Simulation summary

Compound, Space group, System, Theory, Remark, Result
monoclinic InGaO3, C2/m, "(001) surface, 11.8 Å film", DFT-PBEsol, -, γ_surf 1.4 J/m2
ordered Cd0.6Zn0.4S, Cm, -, DFT-PBE, -, a-axis length 13.40 Å; cell length b 4.031 Å; unit-cell edge length c 9.952 Å
LaCoO3, R-3c, "(11-20) slab, film thickness 5.4 Å", DFT-PBEsol, -, avg. NN distance rNN 1.959 Å; distance between the top and bottom atomic planes of the slab 4.673 Å; shortest interatomic contact 1.839 Å
SiSe2, C2/c, "As replacing Se, 1 out of 24", PBEsol+D3, -, net spin magnetic moment per cell 1 μ_B; maximum local spin moment 0.258 μ_B
YCuAsP, P4/nmm, "Hf replacing Y, 1 out of 8", DFT-r2SCAN, -, N(E) within ~0.4 eV of EF 0.163 states/eV per atom
rhombohedral CsGeBr3, R3m, -, GW (G₀W₀@LDA), -, calculated energy band gap 2.3 eV
TiSi2, -, "(001)-oriented film, about 11 Å thick, with hafnium in place of the outermost titanium", DFT-PBE, -, N(E) within ~0.2 eV of EF 0.462 states/eV per atom
ordered In0.75Ga0.25Te0.5Se0.5, P3m1, "Si replacing In (next to 1 In and 3 Se), 1 out of 12", DFT (LDA), doubtful, net spin magnetic moment per cell 0.013 μ_B; maximum local spin moment 0.001 μ_B
ordered GaSe0.75S0.25, R3m, "neutral Ga-on-Se antisite defect (site 2 of 3), 32 atoms per supercell, pure elements as reference", PBE+D3(BJ), -, E_form 3.0 eV
ScAl3O6, P-3m1, "(10-10) slab, film thickness 5.4 Å", DFT-PBE, -, γ_surf 1.0 J/m2
SnZnSe2, R3m, -, PBE+D3(BJ), -, electron effective mass m* 0.34 m₀
B2 RuAl, Pm-3m, "neutral Ru vacancy, Al-rich environment, 32 atoms per supercell", PET-OMAD-S (machine-learned potential), -, E_form 0.1 eV
CaH12O6I2, P321, -, PBE0@PBE, -, calculated largest Eg near the Fermi energy 5.194 eV; calculated HOMO-LUMO energy gap ΔEHL 5.194 eV
CoAl, C2/m, "neutral Al vacancy, supercell size: 36 atoms", DFT-PBEsol, -, mean radial displacement of the defect's first coordination shell (positive outward) -0.027 Å; maximum host-atom displacement 0.074 Å
Fe2P-type Pt2Ge, -, "(10-10) slab, film thickness 11.8 Å", DFT-PBE, -, γ_surf 1.2 J/m2
TiGe2O6, C2, -, SCAN, -, hole eff. mass (directional harmonic avg.) 3.823 m₀